First-principles data

OH on pristine β-Mo₂N-type tetragonal W₂N(001) (coverage 0.68 per nm², intact) was studied in RPBE (remark: the clean slab may have lower forms; the surface is metastable, as it has a lower form; a bond of the surface opens), where its shortest bond from adsorbate O to surface W equals 2.19 Å.